Computed values

Compound & System & Method & Remark & Result \\
\hline
SiH2F adsorbed on Rh(111) & - & optB88-vdW//rev-vdW-DF2 & the same calculation in rev-vdW-DF2 missed its lab check; some starts fell apart, so it may be short-lived & formation energy referenced to gas-phase HF, SiH$_4$ and H$_2$ -2.24 eV \\
otherwise H-terminated Ge(110) & band of the Si-H stretch of SiH bonded to two Cl and Ge (one mode per cell) at the reacting site after the step SiH2Cl2(g) → SiHCl2* + H* (at two bonded surface atoms (bare Ge and bare Ge)), lateral cell size 1.4 nm² & DFT (PBEsol) & the product may have lower forms & mean internuclear distance r of the bonds taking part in the stretch 1.494 angstrom \\
thermal ALD of Mo on Mo(110) using MoO$_2$I$_2$ and N$_2$H$_4$ & doses: 10 Pa for 2 s then 100 Pa for 10 s, with 5 s purges & a mean-field microkinetic model on optB88-vdW//rev-vdW-DF2 (worse than guessing on published processes) & this model missed its lab check; saturation is unsure, as dense layers rebuild the surface; no growth of Mo, with solid MoN favoured; that may be false, as this functional puts deposition too far uphill; not yet steady & net growth per cycle of molybdenum at a deposition temperature of 100 °C 0.00 atoms/nm²; net growth per cycle of molybdenum at a deposition temperature of 200 °C 0.013 atoms/nm² \\
HfCl$_4$ on beta-Si$_3$N$_4$ (0001) having 6.0 OH/nm² plus 6.0 NH/nm² & adsorbed without dissociation, 0.67/nm² & r2SCAN+rVV10 & the surface is metastable, as it has a lower form; a bond of the surface opens & sum of the net atomic Bader charges over the adsorbate -0.13 e; E$_{vac}$(after adsorption) − E$_{vac}$(before adsorption) 0.44 eV \\
gaseous MnI(CO)⁺ & sextet, cation of: carbonyliodomanganese & ωB97X-D3(BJ) & - & Hirshfeld charge of the manganese atom 0.69 e; Hirshfeld charge of the iodine atom 0.01 e; q$_{Hirshfeld}$(CO) 0.31 e; Hirshfeld ρ$_s$(Mn) 4.75; Hirshfeld ρ$_s$(I) 0.19; Hirshfeld spin population on the carbonyl ligand 0.07 \\
amorphous-phase InGaZnO$_4$ & 24 Ga atoms, pristine, quenched model 8 & r2SCAN meta-GGA & such values missed their lab check; a learned potential made the glass & ⁷¹Ga C_Q magnitude averaged over all sites 17.0 MHz; average absolute nuclear quadrupole coupling constant (C_Q) of ⁷¹Ga for the 19 sites with 4-fold oxygen coordination 16.2 MHz; average absolute nuclear quadrupole coupling constant (C_Q) of ⁷¹Ga for the 5 sites with 5-fold oxygen coordination 20.1 MHz \\
dissociative electron ionisation of an isolated CClI$_3$ molecule into CI$_3$⁺, atomic chlorine and 2 outgoing electrons & - & B2GP-PLYP-D3(BJ)//ωB97X-D3(BJ) & this method's mean absolute error is over its lab check's limit & thermodynamic threshold energy at 0 K 10.12 eV \\
a-Al$_2$O$_3$-coated a-SiO$_2$ & O atom (bonded to 3 Al at 1.76 to 1.92 Å; 2.5 Å from the defect's centre; 3.7 Å into the amorphous Al2O3 from the interface) at interstitial H (charge -1; 5.4 Å into the amorphous Al2O3 from the interface) in a stack & HSE06 hybrid DFT & one small model of the interface; includes a wider rearrangement of the stack; atoms move off their sites & IAO-derived net atomic charge q(O) in the ground state -0.89 e \\